First-principles data

r2SCAN gives the (001) surface of Ir5Si4 (space group P2/m) a γ_surf of 1.69 J m-2.
LAK gives As₈Mg₃Si₆ (space group R-3m, #166) an atomic volume of 24.4 Å^3/atom.
r2SCAN predicts that SnMo2O8 (space group P-3m1) has an atomic volume of 16.2 Å^3/atom.
r2SCAN+U gives AlO₃₂W₈Y₇ (space group Fmmm, #69) an atomic volume of 12.7 Å^3/atom.
r2SCAN gives Al₄C₇Sc₂Zr₂ (0001) (space group P-3m1, #164) a work function of 4.64 eV.
an optimally tuned hybrid (PBE-based, with a spin-orbit correction) gives 2H-AgAlO₂ a computed difference between the minimum direct gap and the fundamental gap with the optimally tuned hybrid functional of 1.20 eV.
r2SCAN predicts that S₅TeW₃ (space group R3m, #160) has a net magnetic moment μ of 0.00 μB/atom.
r2SCAN gives Ba₂CaIn₂O₆ (001) (space group I4/mmm, #139) a γ_surf of 0.65 J m-2.
r2SCAN+U gives MoO₁₀TiV₂ (space group Pmn2₁, #31) (element: Li) a specific capacity Q at full Li insertion of 65 mAh/g.
r2SCAN+U predicts that triclinic NiO₆V₂ (remark: the magnetic order is undecided) has a maximum local magnetic moment of 1.67 Bohr magnetons, a spontaneous magnetization of 0.24 T and an E(lowest non-FM order) − E(FM) of -1 meV per magnetic atom.
r2SCAN predicts that Pd₅Ti₂ (space group C2/c, #15) has an atomic volume of 15.1 Å^3/atom.
r2SCAN gives BeTe₂Zn (space group I-42d, #122) a modulus of elasticity in shear of 33 GPa and a Young modulus of 82 GPa.